| Formula | Symmetry | Method | Remark | Result | experiment |
|---|---|---|---|---|---|
| ScMgSn₂ | P4/mmm | DFT-r2SCAN | metallic, and in good metals electrons carry most of the heat | Wiedemann–Franz estimate of the electron thermal conductivity in PBEsol at 300 K 37 W/m·K; B/G ratio 4.23; longitudinal acoustic velocity 3.88 km s⁻¹; transverse acoustic velocity 1.65 km s⁻¹; average elastic wave velocity v_m 1.86 km s⁻¹; Debye temp. 196 K; minimum lattice thermal conductivity 0.50 W/m·K | - |
| Rh₂AgSn | Fm-3m | DFT-r2SCAN | metallic, and in good metals electrons carry most of the heat | carrier thermal conductivity at 300 K according to the Wiedemann–Franz law 140 W/m·K; B/G ratio 3.00; longitudinal acoustic velocity 4.83 km s⁻¹; transverse acoustic velocity 2.32 km s⁻¹; average elastic wave velocity v_m 2.61 km s⁻¹; Debye temp. 309 K; minimum lattice thermal conductivity 0.83 W/m·K | - |
| RhPtSi | F-43m | DFT-r2SCAN | metallic, and in good metals electrons carry most of the heat | carrier thermal conductivity at 300 K according to the Wiedemann–Franz law 220 W/m·K; B/G ratio 2.73; longitudinal acoustic velocity 5.33 km s⁻¹; transverse acoustic velocity 2.65 km s⁻¹; average elastic wave velocity v_m 2.97 km s⁻¹; Debye temp. 360 K; minimum lattice thermal conductivity 0.98 W/m·K | - |
| Cu₂TiSb | P4/mmm | DFT-r2SCAN | metallic, and in good metals electrons carry most of the heat | carrier thermal conductivity at 300 K according to the Wiedemann–Franz law 41 W/m·K; B/G ratio 2.04; longitudinal acoustic velocity 5.15 km s⁻¹; transverse acoustic velocity 2.80 km s⁻¹; average elastic wave velocity v_m 3.13 km s⁻¹; Debye temp. 375 K; minimum lattice thermal conductivity 0.97 W/m·K | - |
| Ta3WMo2 | P4/mmm | DFT-r2SCAN | metallic, and in good metals electrons carry most of the heat | carrier thermal conductivity at 300 K according to the Wiedemann–Franz law 120 W/m·K; B/G ratio 3.21; longitudinal acoustic velocity 4.78 km s⁻¹; transverse acoustic velocity 2.24 km s⁻¹; average elastic wave velocity v_m 2.52 km s⁻¹; Debye temp. 294 K; minimum lattice thermal conductivity 0.79 W/m·K | - |
| LaPd4Ag2 | I4/mmm | DFT-r2SCAN | metallic, and in good metals electrons carry most of the heat | carrier thermal conductivity at 300 K according to the Wiedemann–Franz law 37 W/m·K; B/G ratio 3.94; longitudinal acoustic velocity 4.01 km s⁻¹; transverse acoustic velocity 1.75 km s⁻¹; average elastic wave velocity v_m 1.97 km s⁻¹; Debye temp. 223 K; minimum lattice thermal conductivity 0.60 W/m·K | - |
| Mg2Ga | P-62c | DFT-r2SCAN | metallic, and in good metals electrons carry most of the heat | carrier thermal conductivity at 300 K according to the Wiedemann–Franz law 23 W/m·K; B/G ratio 2.04; longitudinal acoustic velocity 5.07 km s⁻¹; transverse acoustic velocity 2.76 km s⁻¹; average elastic wave velocity v_m 3.08 km s⁻¹; Debye temp. 340 K; minimum lattice thermal conductivity 0.81 W/m·K | - |
| Sc₆Ru₅Si | Cmmm | DFT-r2SCAN | metallic, and in good metals electrons carry most of the heat | carrier thermal conductivity at 300 K according to the Wiedemann–Franz law 58 W/m·K; B/G ratio 2.33; longitudinal acoustic velocity 5.79 km s⁻¹; transverse acoustic velocity 3.03 km s⁻¹; average elastic wave velocity v_m 3.39 km s⁻¹; Debye temp. 396 K; minimum lattice thermal conductivity 1.0 W/m·K | - |
| TaMoC | P4/nmm | DFT-r2SCAN | metallic, and in good metals electrons carry most of the heat | carrier thermal conductivity at 300 K according to the Wiedemann–Franz law 22 W/m·K; B/G ratio 1.80; longitudinal acoustic velocity 6.38 km s⁻¹; transverse acoustic velocity 3.60 km s⁻¹; average elastic wave velocity v_m 4.01 km s⁻¹; Debye temp. 510 K; minimum lattice thermal conductivity 1.4 W/m·K | - |
| SrNi₂P₄ | Fddd | DFT-r2SCAN | metallic, and in good metals electrons carry most of the heat | carrier thermal conductivity at 300 K according to the Wiedemann–Franz law 17 W/m·K; B/G ratio 1.97; longitudinal acoustic velocity 6.29 km s⁻¹; transverse acoustic velocity 3.46 km s⁻¹; average elastic wave velocity v_m 3.85 km s⁻¹; Debye temp. 449 K; minimum lattice thermal conductivity 1.1 W/m·K | - |
| DyCuSi | P6₃/mmc | DFT-r2SCAN | metallic, and in good metals electrons carry most of the heat | carrier thermal conductivity at 300 K according to the Wiedemann–Franz law 16 W/m·K; B/G ratio 1.64; longitudinal acoustic velocity 4.94 km s⁻¹; transverse acoustic velocity 2.86 km s⁻¹; average elastic wave velocity v_m 3.18 km s⁻¹; Debye temp. 359 K; minimum lattice thermal conductivity 0.85 W/m·K | - |
| Sc₄Sb₃Se | Cmmm | DFT-r2SCAN | metallic, and in good metals electrons carry most of the heat | carrier thermal conductivity at 300 K according to the Wiedemann–Franz law 33 W/m·K; B/G ratio 1.61; longitudinal acoustic velocity 5.00 km s⁻¹; transverse acoustic velocity 2.91 km s⁻¹; average elastic wave velocity v_m 3.23 km s⁻¹; Debye temp. 333 K; minimum lattice thermal conductivity 0.72 W/m·K | - |
| YAlGe | Cmcm | DFT-r2SCAN | metallic, and in good metals electrons carry most of the heat | carrier thermal conductivity at 300 K according to the Wiedemann–Franz law 40 W/m·K; B/G ratio 1.42; longitudinal acoustic velocity 5.75 km s⁻¹; transverse acoustic velocity 3.46 km s⁻¹; average elastic wave velocity v_m 3.83 km s⁻¹; Debye temp. 418 K; minimum lattice thermal conductivity 0.95 W/m·K | - |
| Y₂MgAu | P4/mmm | DFT-r2SCAN | metallic, and in good metals electrons carry most of the heat | carrier thermal conductivity at 300 K according to the Wiedemann–Franz law 18 W/m·K; B/G ratio 2.04; longitudinal acoustic velocity 3.86 km s⁻¹; transverse acoustic velocity 2.10 km s⁻¹; average elastic wave velocity v_m 2.34 km s⁻¹; Debye temp. 238 K; minimum lattice thermal conductivity 0.52 W/m·K | - |
| Ca₃Pd₇Zn₂ | R-3m | DFT-r2SCAN | metallic, and in good metals electrons carry most of the heat | carrier thermal conductivity at 300 K according to the Wiedemann–Franz law 42 W/m·K; B/G ratio 2.65; longitudinal acoustic velocity 4.60 km s⁻¹; transverse acoustic velocity 2.30 km s⁻¹; average elastic wave velocity v_m 2.58 km s⁻¹; Debye temp. 292 K; minimum lattice thermal conductivity 0.74 W/m·K | - |
| La₃Ag₂Zn₂Si₄ | Immm | DFT-r2SCAN | metallic, and in good metals electrons carry most of the heat | carrier thermal conductivity at 300 K according to the Wiedemann–Franz law 13 W/m·K; B/G ratio 1.43; longitudinal acoustic velocity 5.13 km s⁻¹; transverse acoustic velocity 3.09 km s⁻¹; average elastic wave velocity v_m 3.41 km s⁻¹; Debye temp. 367 K; minimum lattice thermal conductivity 0.82 W/m·K | - |
| AlB2-type ScB₂ | P6/mmm | DFT-r2SCAN | metallic, and in good metals electrons carry most of the heat | carrier thermal conductivity at 300 K according to the Wiedemann–Franz law 84 W/m·K; B/G ratio 0.96; longitudinal acoustic velocity 11.3 km s⁻¹; transverse acoustic velocity 7.46 km s⁻¹; average elastic wave velocity v_m 8.17 km s⁻¹; Debye temp. 1127 K; minimum lattice thermal conductivity 3.1 W/m·K | Debye temperature 550 K (calorimetric, low temperature, acoustic modes only convention, low-temperature heat capacity) |
| Sc2AsSe | P4/mmm | DFT-r2SCAN | metallic, and in good metals electrons carry most of the heat | carrier thermal conductivity at 300 K according to the Wiedemann–Franz law 36 W/m·K; B/G ratio 1.51; longitudinal acoustic velocity 5.89 km s⁻¹; transverse acoustic velocity 3.49 km s⁻¹; average elastic wave velocity v_m 3.87 km s⁻¹; Debye temp. 422 K; minimum lattice thermal conductivity 0.96 W/m·K | - |
| LaRh₂Si₂N | I4/mmm | DFT-r2SCAN | metallic, and in good metals electrons carry most of the heat | carrier thermal conductivity at 300 K according to the Wiedemann–Franz law 25 W/m·K; B/G ratio 2.20; longitudinal acoustic velocity 6.28 km s⁻¹; transverse acoustic velocity 3.34 km s⁻¹; average elastic wave velocity v_m 3.73 km s⁻¹; Debye temp. 442 K; minimum lattice thermal conductivity 1.1 W/m·K | - |
| Zr₂NbC₃ | Pnma | DFT-r2SCAN | metallic, and in good metals electrons carry most of the heat | carrier thermal conductivity at 300 K according to the Wiedemann–Franz law 23 W/m·K; B/G ratio 1.34; longitudinal acoustic velocity 8.59 km s⁻¹; transverse acoustic velocity 5.26 km s⁻¹; average elastic wave velocity v_m 5.80 km s⁻¹; Debye temp. 746 K; minimum lattice thermal conductivity 2.0 W/m·K | - |
| NiIr₇ | Fm-3m | DFT-r2SCAN | metallic, and in good metals electrons carry most of the heat | Wiedemann–Franz estimate of the electron thermal conductivity in PBEsol at 300 K 83 W/m·K; B/G ratio 1.69; longitudinal acoustic velocity 5.47 km s⁻¹; transverse acoustic velocity 3.15 km s⁻¹; average elastic wave velocity v_m 3.49 km s⁻¹; Debye temp. 432 K; minimum lattice thermal conductivity 1.1 W/m·K | - |
| ScAg₅ | P-62m | DFT-r2SCAN | metallic, and in good metals electrons carry most of the heat | carrier thermal conductivity at 300 K according to the Wiedemann–Franz law 45 W/m·K; B/G ratio 3.28; longitudinal acoustic velocity 3.93 km s⁻¹; transverse acoustic velocity 1.83 km s⁻¹; average elastic wave velocity v_m 2.06 km s⁻¹; Debye temp. 235 K; minimum lattice thermal conductivity 0.62 W/m·K | - |
| Mg4PdAg2 | R-3m | DFT-r2SCAN | metallic, and in good metals electrons carry most of the heat | carrier thermal conductivity at 300 K according to the Wiedemann–Franz law 99 W/m·K; B/G ratio 2.26; longitudinal acoustic velocity 4.41 km s⁻¹; transverse acoustic velocity 2.33 km s⁻¹; average elastic wave velocity v_m 2.60 km s⁻¹; Debye temp. 290 K; minimum lattice thermal conductivity 0.71 W/m·K | - |
| EuZn2Ge2 | P4/nmm | DFT-r2SCAN | metallic, and in good metals electrons carry most of the heat | Wiedemann–Franz estimate of the electron thermal conductivity in PBEsol at 300 K 28 W/m·K; B/G ratio 2.05; longitudinal acoustic velocity 3.98 km s⁻¹; transverse acoustic velocity 2.16 km s⁻¹; average elastic wave velocity v_m 2.41 km s⁻¹; Debye temp. 267 K; minimum lattice thermal conductivity 0.64 W/m·K | - |
| MgHfIr₂ | Fm-3m | DFT-r2SCAN | metallic, and in good metals electrons carry most of the heat | carrier thermal conductivity at 300 K according to the Wiedemann–Franz law 75 W/m·K; B/G ratio 1.88; longitudinal acoustic velocity 4.77 km s⁻¹; transverse acoustic velocity 2.66 km s⁻¹; average elastic wave velocity v_m 2.96 km s⁻¹; Debye temp. 350 K; minimum lattice thermal conductivity 0.89 W/m·K | - |
| BaSr3Zn2 | P4mm | DFT-r2SCAN | metallic, and in good metals electrons carry most of the heat | carrier thermal conductivity at 300 K according to the Wiedemann–Franz law 19 W/m·K; B/G ratio 1.51; longitudinal acoustic velocity 3.02 km s⁻¹; transverse acoustic velocity 1.79 km s⁻¹; average elastic wave velocity v_m 1.98 km s⁻¹; Debye temp. 174 K; minimum lattice thermal conductivity 0.32 W/m·K | - |
| Zr2Al4C5 | R-3m | DFT-r2SCAN | metallic, and in good metals electrons carry most of the heat | carrier thermal conductivity at 300 K according to the Wiedemann–Franz law 13 W/m·K; B/G ratio 1.40; longitudinal acoustic velocity 9.26 km s⁻¹; transverse acoustic velocity 5.59 km s⁻¹; average elastic wave velocity v_m 6.18 km s⁻¹; Debye temp. 804 K; minimum lattice thermal conductivity 2.2 W/m·K | - |
| Sc2TiNbGe2 | P-4m2 | DFT-r2SCAN | metallic, and in good metals electrons carry most of the heat | carrier thermal conductivity at 300 K according to the Wiedemann–Franz law 12 W/m·K; B/G ratio 2.09; longitudinal acoustic velocity 5.76 km s⁻¹; transverse acoustic velocity 3.11 km s⁻¹; average elastic wave velocity v_m 3.48 km s⁻¹; Debye temp. 390 K; minimum lattice thermal conductivity 0.95 W/m·K | - |
| ZrTe₃ | P2₁/m | r2SCAN+rVV10 | metallic, and in good metals electrons carry most of the heat | Wiedemann-Franz electronic thermal conductivity κ_el at 300 K in PBEsol with spin-orbit coupling 18 W/m·K; B/G ratio 1.76; longitudinal acoustic velocity 2.94 km s⁻¹; transverse acoustic velocity 1.67 km s⁻¹; average elastic wave velocity v_m 1.86 km s⁻¹; Debye temp. 179 K; minimum lattice thermal conductivity 0.37 W/m·K | - |
| La₄SnTe₃ | I4/mmm | r2SCAN+rVV10 | metallic, and in good metals electrons carry most of the heat | r²SCAN Wiedemann-Franz electronic thermal conductivity κ_el at 300 K 26 W/m·K; B/G ratio 1.89; longitudinal acoustic velocity 3.92 km s⁻¹; transverse acoustic velocity 2.18 km s⁻¹; average elastic wave velocity v_m 2.43 km s⁻¹; Debye temp. 223 K; minimum lattice thermal conductivity 0.44 W/m·K | - |
| TiBe₂ | Fd-3m | DFT-r2SCAN | metallic, and in good metals electrons carry most of the heat | Wiedemann–Franz estimate of the electron thermal conductivity in PBEsol at 300 K 20 W/m·K; B/G ratio 1.07; longitudinal acoustic velocity 9.34 km s⁻¹; transverse acoustic velocity 6.02 km s⁻¹; average elastic wave velocity v_m 6.61 km s⁻¹; Debye temp. 882 K; minimum lattice thermal conductivity 2.4 W/m·K | - |
| Mg3Pt2Au | P4/mmm | DFT-r2SCAN | metallic, and in good metals electrons carry most of the heat | carrier thermal conductivity at 300 K according to the Wiedemann–Franz law 140 W/m·K; B/G ratio 2.36; longitudinal acoustic velocity 4.04 km s⁻¹; transverse acoustic velocity 2.10 km s⁻¹; average elastic wave velocity v_m 2.35 km s⁻¹; Debye temp. 277 K; minimum lattice thermal conductivity 0.72 W/m·K | - |